Calculations on the point defect S_Cl (site 3 of 3) in a sheet of Cl₃INV (5.56% S doping) with DFT-r2SCAN (remark: doubtful) yield an electron affinity (EA) of 6.12 eV.
Calculations on a free-standing 2D crystal of ordered ReS₀.₅Se₁.₅ (P1̄) (2-layer) with r²SCAN+D3(BJ) yield an electron affinity (EA) of 4.16 eV.
Calculations on the (100) surface of Sr2In2O5 (C2/m) (4.8 Å film) with HSEsol yield an electron affinity (EA) of 2.32 eV.
Calculations on the (112̄0) surface of BaNbO₆Rh (P312) (5.3 Å thick film) with DFT-HSE06 yield an electron affinity (EA) of 4.95 eV.